{"formula": "KZnAs", "sg": "P-6m2", "xc": "DFT (r2SCAN)", "a [Å]": 4.200, "length of lattice vector c [Å]": 5.183}